First-principles data

[HSE06+SOC] LaBi₃S₆ (space group P2₁/m, monoclinic): thermoelectric power of the undoped crystal at 900 K with density-of-states scattering = -516 μV K⁻¹
[r2SCAN] copper chromium disulfide (space group R3m, rhombohedral), at 300 K: κL ∥ a (within one 100 nm grain) = 2.1 W/(m·K), lattice thermal conductivity κL of an individual 100 nm crystallite along the b axis = 2.1 W/(m·K), lattice thermal conductivity along the c axis within a single 100 nm grain = 1.4 W/(m·K)
[PBEsol+SOC] Rb₂Hg₇ (space group P-3m1, trigonal): superconducting gap Δ = 0.19 meV, relative spread of the superconducting gap = 79 %, λL = 65 nm, superconducting coherence length = 470 nm, electronic heat capacity coefficient renormalised by electron-phonon coupling = 12 mJ/(K² mol of formula units), density of states at the Fermi level for both spins = 0.33 per eV per atom
[r2SCAN] B2 NiGa (space group Pm-3m, cubic): superconducting gap Δ = 0.12 meV, relative spread of the superconducting gap = 120 %, λL = 32 nm, superconducting coherence length = 960 nm, electronic heat capacity coefficient renormalised by electron-phonon coupling = 2.8 mJ/(K² mol of formula units), density of states at the Fermi level for both spins = 0.40 per eV per atom
[r2SCAN] double perovskite La₂ZnPtO₆, at 300 K: cubic anharmonic force as a percentage of the harmonic force at classical thermal displacements = 17, percentage contribution of four-phonon processes to the scattering of heat-carrying phonons = 6, percentage contribution of tunneling to thermal conductivity = 10
[r2SCAN] indium gallium zinc oxide (space group Cmcm, orthorhombic), at 300 K: median mean free path of heat-carrying phonons = 81 nm, median group velocity vg of the heat carriers = 3.2 km/s, median lifetime of heat-carrying phonons = 23 ps
[r²SCAN and r²SCAN+rVV10] triclinic thallium antimony sulfide: total (electronic + ionic) dielectric constant = 46 [observed: static permittivity = 11.891 (300 K)]
[r2SCAN] brownmillerite-type dicalcium aluminate: frequency of the highest polar LO mode = 900 1/cm
[r2SCAN] BaB12H12 (space group P31c): 298 K rms displacement ⟨u_c²⟩^(1/2) of barium atoms = 0.122 Å, root mean square atomic displacement (Ba, ⊥ c, 298 K) = 0.128 Å, 298 K rms displacement ⟨u_c²⟩^(1/2) of boron atoms = 0.130 Å, root mean square atomic displacement (B, ⊥ c, 298 K) = 0.134 Å, 298 K rms displacement ⟨u_c²⟩^(1/2) of hydrogen atoms = 0.184 Å, root mean square atomic displacement (H, ⊥ c, 298 K) = 0.191 Å
[r2SCAN] LaAcO2Te (space group I4mm), at 600 K: frequency ω at which the normalized cumulative κL of 100 nm grains reaches 50% = 65 1/cm, frequency ω at which the normalized cumulative κL of 100 nm grains reaches 90% = 334 1/cm
[r²SCAN+SOC] tin niobate (space group C2/c, monoclinic), hole carriers: Seebeck coefficient S at T = 600 K and doping concentration 1e+18 cm⁻³ = 635 μV K⁻¹, Seebeck coefficient S at T = 600 K and doping concentration 1e+19 cm⁻³ = 437 μV K⁻¹, Seebeck coefficient S at T = 600 K and doping concentration 1e+20 cm⁻³ = 242 μV K⁻¹, Seebeck coefficient S at T = 600 K and doping concentration 1e+21 cm⁻³ = 76 μV K⁻¹
[HSE06+SOC] beta-magnesium molybdate, hole carriers (remark: The holes are so heavy that they may hop rather than move in bands, which the calculation assumes): Seebeck coefficient S at room temperature and doping concentration 1e+18 cm⁻³ = 724 μV K⁻¹, Seebeck coefficient S at room temperature and doping concentration 1e+19 cm⁻³ = 526 μV K⁻¹, Seebeck coefficient S at room temperature and doping concentration 1e+20 cm⁻³ = 329 μV K⁻¹, Seebeck coefficient S at room temperature and doping concentration 1e+21 cm⁻³ = 139 μV K⁻¹